Relaxed structures from a DFT study of these cases:
- a 2-atom Sn cluster on monolayer h-BN
- a single Sn adatom on monolayer h-BN
- a 3-atom Sn cluster on monolayer h-BN
- a 4-atom Sn cluster on monolayer h-BN
- a 5-atom Sn cluster on monolayer h-BN
- a 6-atom Sn cluster on monolayer h-BN

They can include metastable forms and reference structures, such as a clean host or a free molecule. Learned potentials proposed many of the starting structures, and made any amorphous part.

A slab (B25N25Sn5), relaxed in PBEsol:
55
Lattice="12.5185 0 0 6.2592 10.8413 0 0 0 18.5311" pbc="T T F"
B -0.001 0 2.002
B 2.504 0 1.997
B 5.008 0 2.004
B 7.511 0 2.013
B 10.015 0 2.012
N 1.252 0.723 1.991
N 3.756 0.723 1.994
N 6.259 0.723 2.01
N 8.763 0.723 2.014
N 11.267 0.723 2.005
B 3.758 2.167 1.996
B 6.26 2.168 2.011
B 8.763 2.168 2.013
B 11.266 2.168 1.993
B 13.768 2.167 1.984
N 2.504 2.891 1.989
N 5.008 2.891 2.004
N 7.511 2.891 2.014
N 10.015 2.891 2.005
N 12.518 2.891 1.97
B 2.506 4.338 1.994
B 5.008 4.337 2.007
B 7.511 4.337 2.014
B 10.014 4.336 2.003
B 12.516 4.335 1.985
N 3.756 5.059 1.997
N 6.259 5.059 2.013
N 8.763 5.059 2.011
N 11.267 5.059 1.991
N 13.77 5.059 1.988
B 3.756 6.505 2.007
B 6.259 6.505 2.013
B 8.763 6.505 2.01
B 11.266 6.505 1.998
B 13.771 6.507 1.997
N 5.008 7.228 2.013
N 7.511 7.228 2.013
N 10.015 7.228 2.005
N 12.518 7.228 1.994
N 15.023 7.228 2.005
B 5.007 8.673 2.013
B 7.511 8.673 2.01
B 10.015 8.673 2.005
B 12.519 8.674 2.005
B 15.023 8.674 2.011
N 6.259 9.396 2.01
N 8.763 9.396 2.005
N 11.267 9.396 2.005
N 13.771 9.396 2.011
N 16.274 9.396 2.014
Sn 2.554 2.208 5.413
Sn 13.387 5.529 5.434
Sn 12.523 2.997 6.273
Sn 3.165 4.598 6.745
Sn 13.856 3.658 8.648

A slab (B25N25Sn5), relaxed in rev-vdW-DF2:
55
Lattice="12.5465 0 0 6.2732 10.8656 0 0 0 18.5725" pbc="T T F"
B 0 -0.001 2.007
B 2.509 -0.001 1.986
B 5.019 0 2.001
B 7.528 0 2.03
B 10.037 0 2.036
N 1.255 0.725 1.979
N 3.764 0.724 1.978
N 6.273 0.724 2.02
N 8.783 0.724 2.042
N 11.292 0.725 2.02
B 3.766 2.172 1.98
B 6.274 2.173 2.024
B 8.783 2.173 2.041
B 11.291 2.173 2.007
B 13.799 2.172 1.966
N 2.51 2.898 1.97
N 5.019 2.897 2.004
N 7.528 2.897 2.04
N 10.037 2.898 2.027
N 12.546 2.897 1.961
B 2.511 4.348 1.974
B 5.019 4.346 2.018
B 7.528 4.346 2.039
B 10.037 4.347 2.016
B 12.545 4.345 1.969
N 3.764 5.071 1.997
N 6.273 5.07 2.036
N 8.782 5.07 2.031
N 11.292 5.071 1.988
N 13.801 5.071 1.964
B 3.764 6.52 2.011
B 6.273 6.519 2.036
B 8.782 6.519 2.026
B 11.291 6.519 1.991
B 13.801 6.522 1.975
N 5.018 7.244 2.031
N 7.528 7.244 2.033
N 10.037 7.243 2.01
N 12.546 7.245 1.976
N 15.056 7.245 1.995
B 5.019 8.693 2.031
B 7.528 8.692 2.021
B 10.037 8.692 2.006
B 12.546 8.693 1.998
B 15.056 8.694 2.017
N 6.273 9.417 2.023
N 8.782 9.417 2.005
N 11.292 9.417 2.002
N 13.801 9.417 2.016
N 16.311 9.417 2.033
Sn 2.743 2.313 5.369
Sn 13.518 5.685 5.391
Sn 12.615 3.057 5.946
Sn 3.171 4.681 6.868
Sn 13.678 3.615 8.519

A slab (B25N25Sn6), relaxed in r2SCAN+rVV10:
56
Lattice="12.4975 0 0 6.2488 10.8232 0 0 0 18.5" pbc="T T F"
N 11.248 0.722 1.9
B 11.247 2.164 1.924
N 9.997 2.887 1.925
N 8.747 5.052 1.939
B 2.499 -0.001 2.016
B 7.498 -0.001 2.01
B 10 0 1.951
B 12.496 0 1.953
N 1.249 0.721 1.983
N 3.749 0.721 2.031
N 6.249 0.721 2.016
N 8.749 0.722 1.973
B 1.251 2.164 1.989
B 3.749 2.163 2.027
B 6.247 2.163 2.004
B 8.75 2.164 1.951
N 2.499 2.885 2.019
N 4.999 2.886 2.02
N 7.499 2.887 1.972
N 12.497 2.886 1.963
B 2.5 4.329 2.034
B 4.999 4.329 2.022
B 7.499 4.332 1.968
B 9.997 4.331 1.951
B 12.498 4.33 1.998
N 11.248 5.05 1.989
N 13.748 5.05 2.032
N 3.75 5.051 2.039
N 6.249 5.052 2.002
B 3.749 6.494 2.036
B 6.248 6.495 2.007
B 8.749 6.495 1.986
B 11.249 6.494 2.018
B 13.748 6.494 2.043
N 4.999 7.217 2.018
N 7.499 7.215 1.999
N 9.999 7.215 2.013
N 12.498 7.215 2.042
N 14.997 7.217 2.043
B 4.999 8.659 1.995
B 7.499 8.658 2.004
B 9.998 8.658 2.031
B 12.497 8.658 2.044
B 14.997 8.66 2.024
N 6.25 9.381 1.981
N 8.748 9.38 2.021
N 11.248 9.38 2.043
N 13.747 9.38 2.032
N 16.247 9.381 1.985
B 11.247 10.822 2.035
Sn 7.296 2.789 5.441
Sn 12.376 1.804 5.521
Sn 8.124 5.525 5.695
Sn 17.797 9.891 5.748
Sn 9.516 0.873 5.768
Sn 10.147 3.718 5.784

A slab (B25N25Sn6), relaxed in r2SCAN+rVV10:
56
Lattice="12.4975 0 0 6.2488 10.8232 0 0 0 18.5" pbc="T T F"
B 1.248 2.163 1.947
N 2.5 2.885 1.94
N 12.497 2.886 1.937
N 13.748 5.05 1.942
B 2.5 0 2.002
B 5 0 2.016
B 7.499 -0.001 2.021
B 9.997 -0.001 2.012
B 12.496 0.001 1.999
N 1.25 0.722 1.98
N 3.749 0.722 2
N 6.249 0.721 2.019
N 8.748 0.722 2.015
N 11.247 0.721 1.99
B 3.752 2.164 1.977
B 6.249 2.164 2.015
B 8.748 2.164 2.008
B 11.246 2.164 1.971
N 4.999 2.887 2
N 7.498 2.886 2.018
N 9.998 2.886 1.983
B 2.5 4.33 1.95
B 5 4.33 2.003
B 7.499 4.329 2.02
B 9.997 4.329 1.995
B 12.497 4.33 1.951
N 3.749 5.051 1.984
N 6.249 5.051 2.021
N 8.748 5.051 2.017
N 11.248 5.051 1.981
B 3.75 6.494 2.003
B 6.249 6.494 2.027
B 8.748 6.494 2.025
B 11.248 6.495 1.997
B 13.747 6.495 1.976
N 4.999 7.216 2.023
N 7.498 7.216 2.032
N 9.998 7.216 2.019
N 12.498 7.215 1.987
N 14.997 7.214 1.997
B 4.999 8.659 2.025
B 7.498 8.659 2.027
B 9.998 8.659 2.023
B 12.498 8.658 2.011
B 14.997 8.658 2.015
N 6.248 9.381 2.022
N 8.748 9.381 2.022
N 11.248 9.38 2.02
N 13.748 9.379 2.017
N 16.246 9.379 2.022
Sn 2.313 2.99 5.409
Sn 11.933 2.717 5.572
Sn 13.493 5.559 5.583
Sn 1.596 1.438 7.726
Sn 3.227 4.396 7.75
Sn 12.882 4.035 7.979

A slab (B25N25Sn6), relaxed in r2SCAN+rVV10:
56
Lattice="12.4975 0 0 6.2488 10.8232 0 0 0 18.5" pbc="T T F"
B 2.5 0 1.949
N 1.249 0.721 1.944
N 3.75 0.722 1.934
B 3.751 2.165 1.947
N 2.499 2.886 1.946
B 5.001 -0.001 1.965
B 7.499 0 2.005
B 9.998 0 2.015
N 6.25 0.722 1.977
N 8.748 0.722 2.017
N 11.248 0.721 2.001
B 1.248 2.163 1.954
B 6.25 2.164 1.99
B 8.749 2.165 2.02
B 11.247 2.164 2.005
N 4.999 2.885 1.978
N 7.499 2.886 2.016
N 9.999 2.886 2.023
N 12.498 2.886 1.988
B 4.999 4.329 2.002
B 7.499 4.329 2.024
B 9.998 4.33 2.027
B 12.497 4.329 2.006
B 14.997 4.331 1.983
N 6.248 5.05 2.021
N 3.749 5.051 2.003
N 8.748 5.051 2.031
N 11.248 5.051 2.024
N 13.747 5.051 2.005
B 3.749 6.494 2.018
B 6.249 6.493 2.022
B 8.748 6.494 2.025
B 11.247 6.495 2.023
B 13.747 6.495 2.019
N 4.999 7.215 2.02
N 7.498 7.216 2.018
N 9.998 7.216 2.019
N 12.498 7.216 2.021
N 14.997 7.216 2.022
B 4.998 8.658 2.011
B 7.497 8.659 1.996
B 9.998 8.659 1.995
B 12.498 8.659 2.009
B 14.997 8.659 2.021
N 6.248 9.379 1.986
N 8.748 9.381 1.979
N 11.248 9.38 1.984
N 13.747 9.38 2.013
N 16.247 9.38 2.018
B 6.247 10.822 1.977
Sn 2.375 2.562 5.426
Sn 4.448 0.535 5.562
Sn 7.51 10.729 5.594
Sn 4.113 2.969 7.696
Sn 13.29 2.403 7.822
Sn 2.835 0.396 7.977

A slab (B25N25Sn6), relaxed in PBEsol:
56
Lattice="12.5185 0 0 6.2592 10.8413 0 0 0 18.5311" pbc="T T F"
N 11.268 0.721 1.914
B 11.267 2.166 1.94
N 10.016 2.891 1.941
B 0.001 0 1.963
B 2.505 0 2.015
B 5.008 0 2.032
B 7.511 0 2.013
N 1.253 0.723 1.988
N 3.756 0.723 2.029
N 6.26 0.723 2.019
N 8.765 0.723 1.983
B 1.253 2.168 1.995
B 3.755 2.168 2.027
B 6.258 2.167 2.014
B 8.766 2.168 1.968
N 2.504 2.891 2.02
N 5.008 2.891 2.023
N 7.512 2.891 1.987
N 12.518 2.891 1.971
B 5.007 4.337 2.024
B 7.513 4.339 1.983
B 10.015 4.337 1.964
B 12.518 4.338 1.999
B 15.02 4.337 2.03
N 3.755 5.058 2.036
N 6.26 5.058 2.008
N 8.764 5.061 1.954
N 11.266 5.06 1.993
N 13.769 5.06 2.029
B 3.755 6.504 2.032
B 6.259 6.505 2.009
B 8.762 6.506 1.993
B 11.265 6.506 2.016
B 13.769 6.505 2.038
N 5.008 7.226 2.018
N 7.51 7.229 2.002
N 10.013 7.228 2.013
N 12.517 7.228 2.036
N 15.022 7.226 2.038
B 5.006 8.672 1.999
B 7.511 8.675 2.005
B 10.015 8.674 2.027
B 12.519 8.674 2.038
B 15.022 8.672 2.021
N 6.258 9.396 1.987
N 8.763 9.396 2.018
N 11.267 9.396 2.038
N 13.771 9.396 2.029
N 16.274 9.395 1.989
B 16.277 10.84 1.963
Sn 7.295 2.746 5.484
Sn 12.357 1.753 5.601
Sn 8.117 5.477 5.786
Sn 9.496 0.831 5.878
Sn 10.142 3.67 5.867
Sn 17.787 9.864 5.874

A slab (B25N25Sn6), relaxed in rev-vdW-DF2:
56
Lattice="12.5465 0 0 6.2732 10.8656 0 0 0 18.5725" pbc="T T F"
N 11.292 0.726 1.915
B 11.291 2.173 1.935
N 10.036 2.899 1.937
B 2.509 -0.001 2.024
B 5.018 -0.001 2.042
B 10.039 0 1.96
B 12.545 0 1.961
N 1.254 0.724 1.99
N 3.763 0.724 2.039
N 6.273 0.723 2.021
N 8.783 0.724 1.979
B 1.255 2.173 1.995
B 3.763 2.172 2.034
B 6.271 2.171 2.009
B 8.784 2.173 1.959
N 2.509 2.897 2.026
N 5.019 2.897 2.026
N 7.528 2.897 1.978
N 12.546 2.897 1.97
B 2.51 4.346 2.04
B 5.018 4.346 2.028
B 7.528 4.348 1.976
B 10.037 4.348 1.962
B 12.547 4.347 2.003
N 3.765 5.071 2.046
N 6.273 5.071 2.008
N 8.781 5.071 1.954
N 11.292 5.07 1.997
N 13.802 5.069 2.039
B 3.764 6.52 2.043
B 6.273 6.521 2.012
B 8.784 6.52 1.996
B 11.293 6.519 2.027
N 5.018 7.245 2.024
N 7.528 7.243 2.006
N 10.038 7.243 2.023
B 5.019 8.694 2.001
B 7.528 8.692 2.01
B 10.037 8.691 2.04
B 15.056 8.694 2.03
N 6.274 9.418 1.988
N 8.782 9.417 2.029
N 13.801 9.417 2.039
N 16.311 9.418 1.992
B 13.801 10.864 2.015
B 13.802 6.519 2.052
N 12.547 7.243 2.051
N 15.056 7.245 2.05
B 12.546 8.692 2.052
N 11.291 9.416 2.052
Sn 7.249 2.721 5.491
Sn 12.393 1.677 5.559
Sn 8.115 5.482 5.747
Sn 9.485 0.762 5.809
Sn 10.15 3.635 5.805
Sn 17.802 9.783 5.816

A slab (B25N25Sn6), relaxed in PBEsol:
56
Lattice="12.5185 0 0 6.2592 10.8413 0 0 0 18.5311" pbc="T T F"
B 2.503 -0.001 2.003
B 5.008 -0.001 2.015
B 7.511 0.001 2.019
B 10.015 0.001 2.012
N 1.252 0.723 1.986
N 3.756 0.722 2.002
N 6.259 0.724 2.018
N 8.763 0.723 2.015
N 11.268 0.722 1.996
B 1.252 2.167 1.964
B 3.757 2.167 1.985
B 6.26 2.169 2.014
B 8.763 2.168 2.01
B 11.265 2.167 1.985
N 2.504 2.892 1.956
N 5.007 2.89 2.002
N 7.511 2.892 2.017
N 10.014 2.891 1.991
N 12.519 2.889 1.956
B 5.007 4.336 2.004
B 7.511 4.337 2.019
B 10.015 4.336 2
B 12.519 4.336 1.969
B 15.022 4.339 1.966
N 3.756 5.06 1.989
N 6.258 5.059 2.019
N 8.763 5.058 2.017
N 11.268 5.059 1.99
N 13.77 5.061 1.96
B 6.259 6.505 2.024
B 8.764 6.504 2.023
B 11.267 6.505 2.002
B 13.77 6.508 1.989
B 16.273 6.506 2.004
N 5.007 7.227 2.021
N 7.511 7.226 2.029
N 10.015 7.227 2.019
N 12.518 7.229 1.994
N 15.022 7.23 2.001
B 5.007 8.673 2.021
B 7.511 8.672 2.024
B 10.015 8.672 2.02
B 12.519 8.674 2.012
B 15.022 8.675 2.014
N 6.26 9.395 2.02
N 8.763 9.396 2.02
N 11.266 9.396 2.019
N 13.77 9.397 2.016
N 16.275 9.397 2.02
B 6.259 10.84 2.001
Sn 2.338 2.988 5.485
Sn 11.978 2.717 5.64
Sn 13.538 5.557 5.651
Sn 1.611 1.444 7.807
Sn 3.24 4.398 7.829
Sn 12.914 4.042 8.049

A slab (B25N25Sn6), relaxed in rev-vdW-DF2:
56
Lattice="12.5465 0 0 6.2732 10.8656 0 0 0 18.5725" pbc="T T F"
N 2.509 2.896 1.944
N 12.546 2.899 1.945
N 13.802 5.07 1.948
B 2.51 0 2.007
B 5.019 0 2.025
B 10.036 -0.001 2.02
B 12.545 0.001 2.004
N 1.255 0.725 1.985
N 3.764 0.725 2.006
N 6.274 0.724 2.03
N 8.782 0.725 2.026
N 11.29 0.724 1.997
B 3.766 2.173 1.982
B 6.273 2.172 2.025
B 8.783 2.173 2.019
B 11.291 2.172 1.978
B 13.799 2.172 1.952
N 5.019 2.898 2.006
N 7.528 2.897 2.029
N 10.037 2.897 1.993
B 2.51 4.346 1.954
B 5.019 4.347 2.009
B 7.529 4.345 2.031
B 10.036 4.346 2.003
B 12.545 4.348 1.955
N 3.764 5.07 1.987
N 6.274 5.071 2.03
N 8.783 5.072 2.027
N 11.291 5.071 1.987
B 3.765 6.519 2.007
B 6.274 6.519 2.036
B 8.782 6.52 2.034
B 11.291 6.52 2.004
B 13.801 6.52 1.982
N 5.019 7.245 2.031
N 7.528 7.245 2.042
N 10.037 7.244 2.028
N 12.546 7.243 1.996
N 15.056 7.242 2.002
B 5.018 8.693 2.032
B 7.527 8.694 2.035
B 10.038 8.693 2.032
B 12.547 8.692 2.021
B 15.056 8.691 2.023
N 6.273 9.419 2.029
N 8.783 9.417 2.03
N 11.293 9.418 2.03
N 13.802 9.415 2.028
N 16.31 9.416 2.029
B 13.802 10.864 2.032
Sn 2.377 2.98 5.448
Sn 12.01 2.706 5.605
Sn 13.591 5.582 5.616
Sn 1.649 1.41 7.79
Sn 3.303 4.408 7.811
Sn 12.974 4.04 8.038
